DFT results

MnGa2SnO6 in No. 187
functional: DFT (PBE)
magnetic moment per atom: 0.38 μB/atom

Li2CoMn3O8 in No. 160, (0001) in-plane biaxial strain of +1%
functional: BLYP+U
magnetic moment per atom: 0.43 μB/atom

TiTaRuCo in Pmmm
functional: DFT (PBEsol)
magnetic moment per atom: 0.38 μB/atom

CrVO4-type PVO4 in Cmcm, spins ferromagnetic
functional: DFT (r2SCAN)
magnetic moment per atom: 0.33 μB/atom

Fe3Co2Ni in No. 123, -3.6% (001) biaxial strain, out-of-plane dimension fixed
functional: DFT (PBEsol)
magnetic moment per atom: 1.99 μB/atom

ZrReS4 in No. 187
functional: r²SCAN+rVV10
magnetic moment per atom: 0.02 μB/atom

Na2HgFeF7 in No. 46
functional: DFT (r2SCAN)
magnetic moment per atom: 0.00 μB/atom

EuZn2Sn2 in P4/nmm
functional: PBE+U
magnetic moment per atom: 0.00 μB/atom